Simulation summary

Zn$_4$SSe$_3$ (P$\bar{4}$3m, #215) (at 6 GPa) was studied in HSE, where its calculated E$_{gap}$ equals 2.93 eV.

NbLuO$_4$ (P2/c, #13) was studied in SOGGA, where its calculated E$_{gap}$ equals 3.36 eV.

Within HISS, In$_4$SnSe$_7$ (P$\bar{3}$m1, #164) is found to have a calculated E$_{gap}$ of 0.00 eV.

Within HSE, WV$_2$HfO$_{10}$ (P4, #75) is found to have a calculated E$_{gap}$ of 2.52 eV.

LaLi$_2$AgP$_2$ (P$\bar{3}$m1, #164) (-1.5% uniaxial strain along [0001]) was studied in r²SCAN, where its calculated E$_{gap}$ equals 0.70 eV.

GaBaSi (Pmmm, #47) was studied in HSE, where its calculated E$_{gap}$ equals 0.00 eV.

Within HSE, Ni$_3$Ag$_2$As (R$\bar{3}$m, #166) is found to have a calculated E$_{gap}$ of 0.00 eV.

Within r²SCAN, Pt$_7$Zr (Fm$\bar{3}$m, #225) is found to have a calculated E$_{gap}$ of 0.00 eV.

Within PBEsol+DMFT, CuCo$_2$Nb (Fm$\bar{3}$m, #225) is found to have a calculated E$_{gap}$ of 0.00 eV.

Within MS-B86bl, InAlBP3 (Cm) (on the lattice of InAlBAs3) is found to have a calculated E$_{gap}$ of 1.05 eV.

Within HISS, As2OSSe (P1) is found to have a calculated E$_{gap}$ of 1.68 eV.

Within HSE, TlZnCsF$_4$ (I4mm, #107) (+2% uniaxial strain along [001]) is found to have a calculated E$_{gap}$ of 5.39 eV.